hexagonal GeO2, uniaxial [1-100] strain of +1.5%; GGA-PBEsol; calculated lowest direct band-gap energy E_dir: 3.393 eV; vs observed: unstrained GeO2 (hexagonal, quartz type, P3121): band gap = 6.6 eV